Simulation summary

Task: estimate the DFT-HSE06 result for K3ZnNi2F9 (P4/mmm, tetragonal).
Answer: sizes of the largest moments within atomic spheres (Ni) 1.75 μB

Q: What does DFT-r2SCAN give for ZnPdGaO4 (C2/m, monoclinic)?
A: The volume is 11.0 Å³ per atom.

Q: What does DFT-r2SCAN give for Zn2PbAs2 (P-3m1, trigonal)?
A: The electrons per atom (filled shells, Zn 3d) is 10, the band centre from the Fermi level (filled shells, Zn 3d) is -7.82 eV, the electrons per atom (filled shells, Pb 6s) is 1.9, the band centre from the Fermi level (filled shells, Pb 6s) is -8.31 eV, the electrons per atom (filled shells, Pb 6p) is 1.7 and the electrons per atom (filled shells, As 4s) is 1.8.

Q: What does r2SCAN+U+rVV10 give for TlNiInCl6 (P312, trigonal)?
A: The energy above hull is 28 meV/atom, the density is 3.96 g/cm³ and the formation energy with spin-orbit coupling is -1.182 eV/atom.

Task: estimate the DFT-r2SCAN result for LaMgGa6 (Pmm2, orthorhombic).
Answer: width of hyperbolic range 0.00 eV and mean interband ε2 from 800 to 2500 nm 83

Task: estimate the DFT-r2SCAN result for LaIrSn (P-62m).
Answer: plasma frequency 2.67 eV, rms Fermi velocity 2.97 ×10⁵ m/s, resistivity times mean free path 23.5 ×10⁻¹⁶ Ω m², lowest plasma frequency 2.57 eV, highest plasma frequency 2.86 eV and resistivity times mean free path along best axis 19.5 ×10⁻¹⁶ Ω m²

Q: What does DFT-r2SCAN give for VNi4Ir (Cmcm, orthorhombic)?
A: The states at Fermi level with spin-orbit coupling is 0.73 per eV per atom and the cohesive energy with spin-orbit coupling is 5.03 eV/atom.

Task: estimate the r2SCAN+rVV10 result for C8H6CdCl2N4 (Cmcm, orthorhombic).
Answer: electron mass (along c) 1.8 m_e, electron mass (along a) 16 m_e and electron mass (along b) 31 m_e

Task: estimate the DFT-r2SCAN result for Ba4Ag3 (R-3m).
Answer: nearest neighbours (Ba–Ag) 3.49 Å

Q: What does DFT-r2SCAN give for Y2V2Ge2C (I4/mmm, tetragonal)?
A: The formation energy is -0.80 eV per atom.

Q: What does r2SCAN+rVV10 give for Cs6Au3HBr2 (C2/m, monoclinic)?
A: The nearest neighbours (Cs–H) is 3.30 Å, the nearest neighbours (Cs–Au) is 3.52 Å and the nearest neighbours (Cs–Br) is 3.56 Å.

Task: estimate the GW (G₀W₀@HSE06) result for Ag2CdSiO4 (I-4).
Answer: computed band gap 2.07 eV

Task: estimate the DFT-r2SCAN result for CaMgGa4 (Immm).
Answer: quadrupole coupling size (Mg) 5.06 MHz, highest NQR line (Mg) 1.36 MHz, field gradient Vzz (Ga) 3.18 ×10²¹ V/m², field gradient's asymmetry (Ga) 0.15, quadrupole coupling size (Ga) 13.2 MHz and highest NQR line (Ga) 6.60 MHz

Q: What does DFT-r2SCAN give for Ce4AuN4Br3 (Amm2, orthorhombic)?
A: The computed band gap is 1.30 eV.

Q: What does DFT-r2SCAN give for B2 YbTl?
A: The mean Bader basin volume (Yb) is 18.8 Å³ and the mean Bader basin volume (Tl) is 36.0 Å³.

Q: What does r2SCAN+rVV10 give for C30H34N8O8 (P-1, triclinic)?
A: The electron mass (at 2° from a) is 8.2 m_e.

Task: estimate the r2SCAN+rVV10 shifted to the HSE06 gap result for K3La2ScS6 (C2/m, monoclinic).
Answer: refractive index at 589 nm (perpendicular to the ab plane) 2.18, refractive index at 589 nm (along b) 2.34 and refractive index at 589 nm (along a) 2.34

Q: What does DFT-r2SCAN give for LaMgMnSi2 (I-4m2, tetragonal)?
A: The interband ε2 (0.5 eV) is 37, the interband ε2 (0.75 eV) is 29, the interband ε2 (1 eV) is 26, the interband ε2 (1.25 eV) is 19, the interband ε2 (1.5 eV) is 18 and the interband ε2 (2 eV) is 18.

Q: What does DFT-r2SCAN give for K2ThF7 (C2/c, monoclinic)?
A: The other spins edge below the valence band top is 0.00 eV and the other spins edge above the conduction band bottom is 5.95 eV.

Q: What does DFT-r2SCAN give for NbNiRhZn (I-4m2)?
A: The unscreened plasma energy of free electrons is 1.98 eV, the least unscreened plasma energy over polarisations is 1.79 eV, the lowest plasmon is 14.38 eV, the sunlight absorbed by an opaque piece is 43 %, the daylight through a 10 nm film is 14 % and the width of hyperbolic range is 0.00 eV.

Task: estimate the r2SCAN+rVV10 result for Rb6H2ICl3 (C2/m).
Answer: mean Bader basin volume (Rb) 31.1 Å³, mean Bader basin volume (H) 27.6 Å³, mean Bader basin volume (I) 56.4 Å³ and mean Bader basin volume (Cl) 40.5 Å³

Q: What does DFT-r2SCAN give for Cu2PtS4 (Imma, orthorhombic)?
A: The plasma frequency is 2.17 eV, the rms Fermi velocity is 2.86 ×10⁵ m/s, the resistivity times mean free path is 31.0 ×10⁻¹⁶ Ω m², the lowest plasma frequency is 1.62 eV, the highest plasma frequency is 2.59 eV and the resistivity times mean free path along best axis is 23.0 ×10⁻¹⁶ Ω m².

Q: What does DFT-r2SCAN give for SrCu2GaS4 (I-42m, tetragonal)?
A: The electrons per atom (filled shells, Cu 3d) is 9.6, the band centre from the Fermi level (filled shells, Cu 3d) is -2.32 eV, the electrons per atom (filled shells, Ga 4s) is 1.0, the band centre from the Fermi level (filled shells, Ga 4s) is -8.46 eV, the electrons per atom (filled shells, Ga 4p) is 1.7 and the electrons per atom (filled shells, S 3p) is 4.9.

Task: estimate the DFT-r2SCAN result for Ti4SnS8 (R-3m, rhombohedral).
Answer: mean Bader basin volume (Ti) 9.0 Å³, mean Bader basin volume (Sn) 21.2 Å³ and mean Bader basin volume (S) 27.2 Å³